Simulation summary

Within r2SCAN+D3(BJ), C8H4N2Se2 in P2_1/c (pressurized to 1 GPa) is found to have a minimum optical phonon frequency ω_min at the Γ point (imaginary modes negative) of 37.42 cm⁻¹.
Zr6RuIn2 in P-62m was studied in DFT (r2SCAN), where its heat of formation equals -0.37 eV/atom.
BrI in P63/mmc was studied in DFT-LDA, where its density of electronic states g(E) within roughly 0.2 eV on either side of the Fermi level equals 0.916 states/eV per atom and its mean Fermi velocity ⟨vF⟩ equals 1.907 10⁵ m/s.
Within DFT (PBEsol), Pt3PdGe4 in Pm (using the Pt3NiGe4 cell parameters) is found to have a density of electronic states g(E) within roughly 0.2 eV on either side of the Fermi level of 0.247 states/eV per atom, a G_VRH of 69.53 GPa, a Young's modulus (Voigt–Reuss–Hill average) of 186.7 GPa, a νH of 0.343, a longitudinal acoustic velocity (polycrystalline average) of 4.694 km/s and a polycrystalline shear wave velocity of 2.295 km/s.